formula & symmetry & method & result \\
\hline
Zr$_5$Fe$_4$Ag & P4/mmm, #123 & r²SCAN & interband ε2 (0.5 eV) 74; interband ε2 (0.75 eV) 57; interband ε2 (1 eV) 40; interband ε2 (1.25 eV) 32; interband ε2 (1.5 eV) 25; interband ε2 (2 eV) 20 \\
RbSbH$_2$Br$_8$ & P$\bar{1}$, #2 & r2SCAN+rVV10 & hole mass (at 3° from [1−10]) 1.3 m_e; hole mass (along [110]) 3.5 m_e; hole mass (at 3° from the normal to the ab plane) 15 m_e \\
Y$_2$Ni$_4$IrGa$_3$ & P$\bar{4}$m2, #115 & r²SCAN & plasma frequency 3.66 eV; rms Fermi velocity 3.18 ×10⁵ m/s; resistivity times mean free path 12.8 ×10⁻¹⁶ Ω m²; lowest plasma frequency 2.33 eV; highest plasma frequency 4.17 eV; resistivity times mean free path along best axis 10.2 ×10⁻¹⁶ Ω m² \\
Ta$_3$Te$_2$ & I4/mmm, #139 & r2SCAN+rVV10 & mean Bader basin volume (Ta) 16.9 Å³; mean Bader basin volume (Te) 30.5 Å³ \\
Hf$_2$RhIr & Cmcm, #63 & r²SCAN & interband ε2 (0.5 eV) 40; interband ε2 (0.75 eV) 36; interband ε2 (1 eV) 37; interband ε2 (1.25 eV) 30; interband ε2 (1.5 eV) 26; interband ε2 (2 eV) 19 \\
ScCrO2Br2 & Pmm2 & r2SCAN+U+rVV10 & electron mass within layers 1.4 m_e; electron density of states mass 1.9 m_e; effective density of conduction states at 300 K 6.7e+19 per cm³; distance to the next conduction band of its spin 0.37 eV; distance to the conduction bottom of the other spin 1.26 eV; hole mass 1.3 m_e \\
Ag$_4$Te$_3$S$_8$ & R$\bar{3}$m, #166 & r²SCAN & interband ε2 (0.5 eV) 0.70; interband ε2 (0.75 eV) 2.4; interband ε2 (1 eV) 4.4; interband ε2 (1.25 eV) 7.3; interband ε2 (1.5 eV) 7.3; interband ε2 (2 eV) 12 \\
Ca$_2$MgSn$_9$ & P4/mmm, #123 & r²SCAN & formation energy -0.20 eV per atom \\
Cs$_3$Mg$_2$HgF$_9$ & P$\bar{3}$m1, #164 & r²SCAN & energy above hull 16 meV/atom; cohesive energy 3.98 eV/atom; density 5.69 g/cm³; formation energy with spin-orbit coupling -3.052 eV/atom \\
MnNi$_5$Sb & P4/mmm, #123 & r²SCAN & states at Fermi level with spin-orbit coupling 0.63 per eV per atom \\
C$_7$H$_{15}$N$_3$O$_5$ & P2$_1$, #4 & r2SCAN+rVV10 shifted to the HSE06 gap & refractive index at 589 nm (along b) 1.60; refractive index at 589 nm (at 42° from c) 1.61; refractive index at 589 nm (at 29° from a) 1.65 \\
PaTiI$_6$ & P$\bar{3}$1m, #162 & r2SCAN+U+rVV10 shifted to the HSE06 gap & theoretical onset above band gap 0.13 eV; onset of direct absorption at 10 per μm 3.09 eV; direct absorption at 589 nm 0.00 per μm; efficiency of an ideal solar cell 0.5 μm thick by direct absorption 9.8 % \\